{"compound": "Y3TaO7", "space_group": "Cmme", "method": "PBEsol", "energy relative to the C2221 structure [meV/atom]": 236.1}